DFT results

Task: estimate the harmonic transition-state theory on RPBE//rev-vdW-DF2 result for decomposition of adsorbed SiBrCH3 to adsorbed CH3 and adsorbed SiBr on the Mo(110) surface.
Answer: decadic logarithm of the forward rate coefficient in s⁻¹ at 200 °C 8.8, decadic logarithm of the forward rate coefficient in s⁻¹ at 300 °C 9.6 and decadic logarithm of the forward rate coefficient in s⁻¹ at 400 °C 10.1

Task: estimate the LDA on r²SCAN+rVV10 geometries result for a substrate-free ultrathin HfO2 film (polar orthorhombic Pmn21 parent phase, (010) orientation, 6 cation layers) (indexed with a = 3.4 Å, b = 5.1 Å, c = 3.8 Å, coverage of 1 H2O per 26 Å² on each surface) (remark: the same calculation in r2SCAN+rVV10 missed its lab check).
Answer: surface energy per unit area (mean of both faces, relative to the crystal and free H2O at 0 K) 0.32 J m-2 and integral adsorption energy per H2O, starting from the uncovered film (negative for exothermic uptake) -1.554 eV

Task: estimate the LAK on r²SCAN geometries result for an O atom (bonded to 4 In at 2.15 to 2.22 Å) in amorphous In-Ga oxide (In:Ga = 3:1) (defect-free, quenched sample 5) (remark: such values missed their lab check; a learned potential made the glass).
Answer: ¹⁷O quadrupolar coupling constant C_Q -1.77 MHz

Task: estimate the DFT (r2SCAN) result for Na and B co-doped wurtzite ZnO (8.33% and 8.33% of cation sites, respectively) (zero pressure, one Zn40Na4B4O48 SQS) (remark: not checked against measurements).
Answer: lattice constant a 3.244 Å and unit-cell edge c 5.132 Å